Simulation summary

According to DFT-PBEsol, Co3Au7 [C2/m, #12] has a net magnetic moment μ of 0.55 μ_B/atom.